First-principles data

* Cd2Zn2TeSe3 (R3m): DFT-r2SCAN (remark: doubtful: it includes the strain energy of another functional's geometry) energy of mixing from CdZnTe2 and CdZnSe2 in the R3m structure 34.88 meV/atom